At the PBE level, TaAl₃B₅ [P-3m1, no. 164] shows a bulk modulus of 149 GPa. According to r2SCAN, KRh2Sb2 [I4/mmm] (no spin) has a bulk modulus of 40 GPa. At the r2SCAN level, CaGd₂SnC [P4/mmm, no. 123] shows a bulk modulus of 71 GPa. At the r2SCAN+rVV10 level, Al₃O₄F [P-1, no. 2] shows a bulk modulus of 133 GPa.